{"compound": "PNF2", "space_group": "Cmc21", "method": "r2SCAN+rVV10 shifted to the HSE06 gap", "refractive index at 589 nm for light polarized along a": 1.47, "index of refraction along b at a wavelength of 589 nm": 1.53, "refractive index along the c axis at 589 nm": 1.63, "experimental value": "PNF2 (P21/c): refractive index 1.37 (at 589 nm, least principal value); PNF2 (monoclinic, P21/c): refractive index 1.379 (single crystal, least principal value)"}
{"compound": "Rh6PtGa", "space_group": "C2/m", "method": "DFT-r2SCAN", "occupation n_4p per Ga atom": 2.2, "Ga 4p-band center vs. E_F (occupied states) [eV]": -4.15}
{"compound": "HoNiC2", "space_group": "Amm2", "method": "DFT-r2SCAN", "optical reflectivity R at 450 nm [%]": 33, "optical reflectivity R at 550 nm [%]": 39, "optical reflectivity R at 633 nm [%]": 45, "optical reflectivity R at 650 nm [%]": 45}
{"compound": "CsNaRe2O8", "space_group": "P-3m1", "method": "DFT-r2SCAN", "m_h* (ab plane) [m₀]": 5.4, "hole effective mass along c [m₀]": 37}
{"compound": "Zr4InGaC2", "space_group": "P-6m2", "method": "DFT-r2SCAN", "formation energy [eV atom⁻¹]": -0.83}
{"compound": "Zr6AlO", "space_group": "R-3", "method": "DFT-r2SCAN", "free-carrier plasma frequency [eV]": 2.47, "root mean square (RMS) electron velocity on the Fermi surface [×10⁵ m/s]": 2.26, "electrical resistivity times electron MFP [×10⁻¹⁶ Ω m²]": 19.2, "smallest intraband plasma frequency [eV]": 2.22, "plasma frequency along the direction where it is highest [eV]": 2.91, "best-axis ρλ [×10⁻¹⁶ Ω m²]": 13.9}
{"compound": "Na4Ac3NpS8", "space_group": "R-3m", "method": "r2SCAN+rVV10", "magnitude of the Np spin magnetic moment with spin-orbit coupling [μB]": 3.56, "total m_s (with SOC) [μB per formula unit]": 3.87}
{"compound": "Sr2BiGaO6", "space_group": "I4/m", "method": "DFT-r2SCAN", "bandgap pressure coefficient α_P [meV/GPa]": 44.0, "calculated band-gap deformation potential dE_g/d ln V [eV]": -6.42, "calculated direct-gap volume deformation potential a_V [eV]": -6.82, "bulk modulus under hydrostatic loading [GPa]": 146}
{"compound": "RbNaGa2Cl8", "space_group": "R-3", "method": "r2SCAN+rVV10", "splitting of the top two valence bands [eV]": 0.00}
{"compound": "CsAl3P6O20", "space_group": "Aea2", "method": "DFT-r2SCAN", "calculated band gap E_g [eV]": 6.32}
{"compound": "Ba2Pt6ZnSn", "space_group": "C2/m", "method": "DFT-r2SCAN", "real part of the dielectric constant at a wavelength of 633 nm": 4.5, "imaginary permittivity ε″ at 633 nm": 21}
{"compound": "Ag4AuAl", "space_group": "Cmmm", "method": "DFT-r2SCAN", "400–700 nm absorption cross section per volume of a sphere in water in the small-particle limit [μm²/μm³]": 28, "700–1350 nm absorption cross section per volume of a sphere in water in the small-particle limit [μm²/μm³]": 1.4}